First-principles data

Formula & Case & Theory & Remark & d_min(O–Hf) [Å] & Largest bond length d(O–Hf) [Å] & Interatomic distance of the O-Ni bond (substrate to adsorbate) [Å] \\
\hline
hydroxylated monoclinic HfO2(-111) surface (2.3 terminal OH/nm², 2.3 bridging OH/nm²) & surface O atom (bonded to 3 Hf, and to Ni of the adsorbate; 1.2 Å below the adsorbate-free surface's top heavy atom) beside the adsorbed product of the step Ni(CO)4 → Ni(CO)3* + CO, surface coverage 0.76 nm⁻² & r2SCAN+rVV10 & the product may have lower forms & 2.10 & 2.29 & 2.02 \\